Simulation summary

With DFT-PBE, we obtain for rhodochrosite (manganese carbonate) (in the ferromagnetic phase) a magnetic moment of 1.00 μB per atom.